First-principles data

1. amorphous Ga-Zn oxide (Ga:Zn = 1:5), O atom (bonded to 3 Ga; 2.44 Å from the defect) at an O vacancy holding one H (charge -1; as H on metal; the missing O was bonded to 1 Ga and 3 Zn; nearest metals Ga at 1.6 Å, Zn at 1.8 Å, Zn at 2.1 Å, Zn at 2.7 Å and Ga at 3.2 Å): HSE06 on r2SCAN geometries (remark: such values missed their lab check; a learned potential made the glass; metals trap two of the electrons, and in HSE06 such forms are almost never as stable as charge +1) electric quadrupole coupling constant C_Q of the O-17 nucleus 5.58 MHz
2. amorphous In-Zn-O with In:Zn = 1:2, O atom (bonded to 1 In and 3 Zn; 2.63 Å from the defect) at an O vacancy (charge 0; the missing O was bonded to 2 In and 2 Zn; nearest metals Zn at 1.5 Å, Zn at 1.6 Å, In at 2.3 Å, In at 2.6 Å and Zn at 2.9 Å): DFT (r2SCAN) (remark: such values missed their lab check; a learned potential made the glass) electric quadrupole coupling constant C_Q of the O-17 nucleus 3.08 MHz, η (EFG) 0.38
3. amorphous In-Zn-O with In:Zn = 2:1, O atom (bonded to 2 In and 2 Zn at 1.89 to 2.19 Å), pristine structure from quench run 5: HSE06 on r2SCAN geometries (remark: such values missed their lab check; a learned potential made the glass) electric quadrupole coupling constant C_Q of the O-17 nucleus 2.28 MHz
4. amorphous In2O3, O atom (bonded to 4 In at 2.10 to 2.30 Å) (the lower in coupling of 2 such), defect-free, quenched sample 5: DFT (r2SCAN) (remark: such values missed their lab check; a learned potential made the glass; the sign means little, as η is near 1) electric quadrupole coupling constant C_Q of the O-17 nucleus -2.03 MHz, η (EFG) 0.93